{"compound": "amorphous indium zinc oxide with an atomic In:Zn ratio of 1:2", "system": "Zn atom (bonded to 4 O; 3.15 Å from the defect) at interstitial H (charge -1; as a hydroxyl; nearest metals Zn at 2.4 Å, Zn at 2.5 Å, Zn at 2.5 Å, Zn at 2.5 Å and In at 3.1 Å)", "method": "DFT (r2SCAN)", "remark": "such values missed their lab check; a learned potential made the glass; it may ionize in a larger cell; metals trap two of the electrons, and in HSE06 such forms are almost never as stable as charge +1; includes a lasting rearrangement of the glass", "quadrupole coupling C_Q of ⁶⁷Zn [MHz]": -14.1, "field-gradient asymmetry η": 0.64}
{"compound": "amorphous gallium zinc oxide with an atomic Ga:Zn ratio of 1:1", "system": "Zn atom (bonded to 4 O at 1.95 to 2.01 Å) (the higher in coupling of 2 such), defect-free, quenched sample 4", "method": "DFT (r2SCAN)", "remark": "such values missed their lab check; a learned potential made the glass", "quadrupole coupling C_Q of ⁶⁷Zn [MHz]": 19.2, "field-gradient asymmetry η": 0.86}
{"compound": "amorphous gallium zinc oxide with an atomic Ga:Zn ratio of 1:5", "system": "Zn atom (bonded to 4 O; 3.74 Å from the defect) at an O vacancy (charge +2; the missing O was bonded to 4 Zn; nearest metals Zn at 2.1 Å, Zn at 2.4 Å, Zn at 2.5 Å, Zn at 2.5 Å and Zn at 3.0 Å)", "method": "LAK on r²SCAN geometries", "remark": "such values missed their lab check; a learned potential made the glass", "quadrupole coupling C_Q of ⁶⁷Zn [MHz]": 33.8}
{"compound": "amorphous In-Zn oxide (In:Zn = 1:5)", "system": "Zn atom (bonded to 4 O; 2.35 Å from the defect) (the higher in coupling of 2 such) at interstitial H (charge -1; as a hydroxyl; nearest metals Zn at 2.3 Å, Zn at 2.3 Å, Zn at 2.6 Å, In at 2.6 Å and In at 2.6 Å)", "method": "HSE06 on r²SCAN geometries", "remark": "such values missed their lab check; a learned potential made the glass; metals trap two of the electrons, and in HSE06 such forms are almost never as stable as charge +1; the sign means little, as η is near 1", "quadrupole coupling C_Q of ⁶⁷Zn [MHz]": -20.8}